crystal & case & method & remark & internuclear distance of the fluorine-carbon bond [Å] & Δz above the uppermost heavy atom of the adsorbate-free surface [Å] \\
\hline
ruthenium (0001) bearing a complete H adlayer in the fcc positions & F atom (in C2H2F3O2; bonded to C; one of 3 alike) of reacted CF3COOH (turned into C2H2F3O2 (with H from the slab, on Ru)), coverage 0.99 × 10¹⁴ cm⁻² & r2SCAN+rVV10 & other products may be lower & 1.34 & 3.5 \\
pristine TiN(100) & F atom (bonded to C; one of 6 alike) of intact adsorbed hexafluoroacetylacetone (enol), coverage 0.86 × 10¹⁴ cm⁻² & r2SCAN+rVV10 & at best metastable, as a reacted form is lower & 1.37 & 2.7 \\
(2×1)-reconstructed Si(100) surface with one Si–OH and one Si–H per dimer, all Si–OH on the same side of the row & F atom (in C2HF3O2; bonded to C; one of 3 alike) of reacted CF3COOH (inserted into a surface Si-Si bond), coverage 0.85 × 10¹⁴ cm⁻² & r2SCAN+rVV10 & other products may be lower & 1.35 & 2.2 \\
Mo(110), with half a layer of O in threefold hollows (2×1) & F atom (in C5HF6O2; bonded to C; one of 6 alike) of reacted hexafluoroacetylacetone (enol) (split into C5HF6O2 (on Mo) and H (on O)), coverage 0.89 per nm² & r2SCAN+rVV10 & other products may be lower & 1.35 & 1.9 \\